gaseous MgCp2(NH3), name: amminebis(cyclopentadienyl)magnesium by G0W0@ωB97X-D3(BJ)//ωB97X-D3(BJ) (remark: not checked against measurements) -> binding energy of occupied level 14 (counted from the highest, with levels of like energy grouped) 17.7 eV, binding energy of occupied level 15 (counted from the highest, with levels of like energy grouped) 18.0 eV, binding energy of occupied level 16 (counted from the highest, with levels of like energy grouped) 21.8 eV, binding energy of occupied level 17 (counted from the highest, with levels of like energy grouped) 26.2 eV, binding energy of occupied level 18 (counted from the highest, with levels of like energy grouped) 29.0 eV
gaseous InCl2(OSiMe3), name: dichloro(trimethylsiloxo)indium by G0W0@ωB97X-D3(BJ)//ωB97X-D3(BJ) (remark: not checked against measurements) -> binding energy of occupied level 14 (counted from the highest, with levels of like energy grouped) 24.4 eV, binding energy of occupied level 15 (counted from the highest, with levels of like energy grouped) 25.9 eV, binding energy of occupied level 16 (counted from the highest, with levels of like energy grouped) 26.2 eV, binding energy of occupied level 17 (counted from the highest, with levels of like energy grouped) 26.4 eV, binding energy of occupied level 18 (counted from the highest, with levels of like energy grouped) 29.8 eV
gaseous SnMe3(OSiMe3), name: trimethyl(trimethylsiloxo)tin by G0W0@ωB97X-D3(BJ)//ωB97X-D3(BJ) (remark: not checked against measurements) -> binding energy of occupied level 14 (counted from the highest, with levels of like energy grouped) 28.6 eV
gaseous TeMePh, name: methyl(phenyl)tellurium by G0W0@ωB97X-D3(BJ)//ωB97X-D3(BJ) (remark: not checked against measurements) -> binding energy of occupied level 14 (counted from the highest, with levels of like energy grouped) 17.0 eV, binding energy of occupied level 15 (counted from the highest, with levels of like energy grouped) 18.4 eV, binding energy of occupied level 16 (counted from the highest, with levels of like energy grouped) 19.6 eV, binding energy of occupied level 17 (counted from the highest, with levels of like energy grouped) 19.8 eV, binding energy of occupied level 18 (counted from the highest, with levels of like energy grouped) 22.9 eV, binding energy of occupied level 19 (counted from the highest, with levels of like energy grouped) 23.6 eV
gaseous SnH3(NHtBu), name: (tert-butylamido)trihydridotin by G0W0@ωB97X-D3(BJ)//ωB97X-D3(BJ) (remark: not checked against measurements) -> binding energy of occupied level 14 (counted from the highest, with levels of like energy grouped) 23.9 eV, binding energy of occupied level 15 (counted from the highest, with levels of like energy grouped) 27.1 eV
gaseous InMe2(dmp), name: (3-dimethylaminopropyl)dimethylindium (DADI) by G0W0@ωB97X-D3(BJ)//ωB97X-D3(BJ) (remark: not checked against measurements) -> binding energy of occupied level 14 (counted from the highest, with levels of like energy grouped) 18.8 eV, binding energy of occupied level 15 (counted from the highest, with levels of like energy grouped) 20.4 eV, binding energy of occupied level 16 (counted from the highest, with levels of like energy grouped) 20.7 eV, binding energy of occupied level 17 (counted from the highest, with levels of like energy grouped) 20.9 eV, binding energy of occupied level 18 (counted from the highest, with levels of like energy grouped) 22.0 eV, binding energy of occupied level 19 (counted from the highest, with levels of like energy grouped) 22.5 eV